First-principles data

c-BN, substitutional C impurity at the B site complexed with a substitutional C impurity at the B site, -1 charge state, S = 1/2, symmetry close to C1; r2SCAN on HSE06 geometries (remark: this charge is never the stable one); net spin magnetization summed over all B sites 0.12 electrons; net spin magnetization summed over all C sites 0.52 electrons; net spin magnetization summed over all N sites 0.36 electrons